First-principles data

Formula; Symmetry; System; Theory; Remark; Result
orthorhombic YMnO3(3 0 1) slab; Pnma; -; DFT (r2SCAN); may be polar; surface energy 1.32 J/m2
CaO; Pm-3m; -; the Bethe-Salpeter equation (on r²SCAN's bands, from G0W0's gap); -; calculated photon energy of the first bright exciton (counted from G0W0's gap) 5.37 eV
SrCaZn; P4/nmm; -; r²SCAN+rVV10; -; formation energy -0.13 eV/atom
ilmenite-type MgSnO3; R-3; (0001) surface; DFT (r2SCAN); -; surface energy 1.06 J/m2